Simulation summary

Within LDA on r2SCAN+rVV10 geometries, a shorted MFM stack of TiC(110)/o-Hf0.5Zr0.5O2(001) (Pca21)/TiC(110) (8 cation planes thick, ordered alloy, rock-salt TiC strained to fit the film, single domain, polarization counted from cubic fluorite) (remark: the same calculation in HSE06 missed its lab check; an electrode reconstructed; an interface reacted) is found to have an electron injection barrier at the electrode from which the polarization points away of 1.57 eV, a φBn at the interface where P points from the film into the electrode of 1.06 eV, a p-type SBH (polarization away from the interface) of 2.42 eV and a p-type SBH (polarization into the interface) of 2.93 eV.